DFT results

At the LAK on r2SCAN geometries level, In2O3 (Ia-3) with Ce on 6.25% of the In sites (1.9×10²¹ cm⁻³) (periodic array of neutral dopants, site beside 6 O, at the undoped r2SCAN lattice, site symmetry 2, no spin-orbit coupling) (remark: not checked against measurements; another form is close in energy, and other methods may prefer it; dopant states pin the Fermi level, so the carrier count is an estimate) shows a mean energy of the lowest majority-spin Ce f level in the conduction band (above the valence band edge) of 3.06 eV, a bottom of the lowest majority-spin Ce f level in the conduction band (above the valence band edge) of 3.05 eV, a top of the lowest majority-spin Ce f level in the conduction band (above the valence band edge) of 3.07 eV, a filling of the lowest majority-spin Ce f level in the conduction band of 70 % and a share on Ce of the lowest majority-spin Ce f level in the conduction band of 98 %.